Simulation summary

At the r²SCAN level, CaAg4F6 (P1) shows an average QTAIM charge of Ag of 0.73 e, an average QTAIM charge of Ca of 1.68 e and an average QTAIM charge of F of -0.77 e.
At the r2SCAN+rVV10 level, BaLa2In2Se7 (Pbam) shows an average QTAIM charge of Ba of 1.50 e, an average QTAIM charge of La of 1.87 e, an average QTAIM charge of In of 1.13 e and an average QTAIM charge of Se of -1.07 e.
According to r2SCAN+rVV10, HgBHS (R3m) has an average QTAIM charge of Hg of 0.01 e, an average QTAIM charge of B of 1.73 e, an average QTAIM charge of H of -0.60 e and an average QTAIM charge of S of -1.14 e.
According to r2SCAN+U, Ni3(O2)4 (R-3) has an average QTAIM charge of Ni of 1.38 e and an average QTAIM charge of O of -0.52 e.
At the r²SCAN level, Ti2TaPd3 (Cmmm) shows an average QTAIM charge of Ti of 1.26 e, an average QTAIM charge of Ta of 0.81 e and an average QTAIM charge of Pd of -1.11 e.
At the r²SCAN level, ScZrGe2 (Amm2) shows an average QTAIM charge of Sc of 1.47 e, an average QTAIM charge of Zr of 1.35 e and an average QTAIM charge of Ge of -1.41 e.
At the r²SCAN level, ordered SrCu2Sb0.5As1.5 (P-4m2) shows an average QTAIM charge of Sr of 1.42 e, an average QTAIM charge of Cu of 0.01 e, an average QTAIM charge of Sb of -0.23 e and an average QTAIM charge of As of -0.88 e.
According to r²SCAN, LiHoSe2 (R-3m) has an average QTAIM charge of Li of 0.91 e, an average QTAIM charge of Ho of 1.89 e and an average QTAIM charge of Se of -1.40 e.
According to r²SCAN, Zr6CoSi2 (P-62m) has an average QTAIM charge of Zr of 1.01 e, an average QTAIM charge of Co of -2.12 e and an average QTAIM charge of Si of -1.97 e.
According to r²SCAN, Hf5Sn3Ge (P63/mcm) has an average QTAIM charge of Hf of 1.18 e, an average QTAIM charge of Sn of -1.49 e and an average QTAIM charge of Ge of -1.42 e.
According to r2SCAN+rVV10, Ce2SnAt2 (R-3m) has an average QTAIM charge of Ce of 1.54 e, an average QTAIM charge of Sn of -1.78 e and an average QTAIM charge of At of -0.65 e.
According to r²SCAN, LaSe2F (Cm) has an average QTAIM charge of La of 2.06 e, an average QTAIM charge of Se of -0.62 e and an average QTAIM charge of F of -0.81 e.
According to r²SCAN, La2Pd3AgSn4 (P-4m2) has an average QTAIM charge of La of 1.59 e, an average QTAIM charge of Pd of -0.96 e, an average QTAIM charge of Ag of -0.48 e and an average QTAIM charge of Sn of 0.05 e.
At the r2SCAN+rVV10 level, RbMgAcCl6 (P-31c) shows an average QTAIM charge of Rb of 0.88 e, an average QTAIM charge of Mg of 1.74 e, an average QTAIM charge of Ac of 2.27 e and an average QTAIM charge of Cl of -0.82 e.
At the r²SCAN level, SrPd3O6 (Cmmm) shows an average QTAIM charge of Sr of 1.61 e, an average QTAIM charge of Pd of 1.32 e and an average QTAIM charge of O of -0.93 e.
At the r²SCAN level, Y2Ir3CuP4 (P-4m2) shows an average QTAIM charge of Y of 1.80 e, an average QTAIM charge of Ir of -0.80 e, an average QTAIM charge of Cu of 0.20 e and an average QTAIM charge of P of -0.35 e.
According to r²SCAN, HfZr2N (Cmc21) has an average QTAIM charge of Hf of 0.54 e, an average QTAIM charge of Zr of 0.76 e and an average QTAIM charge of N of -1.97 e.
At the r2SCAN+rVV10 level, Mn2PtTe6 (P-31m) shows an average QTAIM charge of Mn of 0.85 e, an average QTAIM charge of Pt of -0.38 e and an average QTAIM charge of Te of -0.22 e.
According to r²SCAN, K3PaSi2O8 (P-3m1) has an average QTAIM charge of K of 0.87 e, an average QTAIM charge of Pa of 3.08 e, an average QTAIM charge of Si of 3.30 e and an average QTAIM charge of O of -1.54 e.
At the r²SCAN level, NbAl (P4/mmm) shows an average QTAIM charge of Nb of 0.05 e and an average QTAIM charge of Al of -0.05 e.
According to r²SCAN, K3Sr2OsO6 (C2/m) has an average QTAIM charge of K of 0.81 e, an average QTAIM charge of Sr of 1.56 e, an average QTAIM charge of Os of 2.23 e and an average QTAIM charge of O of -1.30 e.
At the r²SCAN level, Y6GeSi2S3 (C2/m) shows an average QTAIM charge of Y of 1.77 e, an average QTAIM charge of Ge of -1.99 e, an average QTAIM charge of Si of -2.01 e and an average QTAIM charge of S of -1.53 e.
According to r²SCAN, La2MgNi2 (Cmmm) has an average QTAIM charge of La of 1.14 e, an average QTAIM charge of Mg of 0.14 e and an average QTAIM charge of Ni of -1.21 e.
According to r²SCAN, Rh3ZnAl2 (P4/mmm) has an average QTAIM charge of Rh of -1.55 e, an average QTAIM charge of Zn of 0.45 e and an average QTAIM charge of Al of 2.10 e.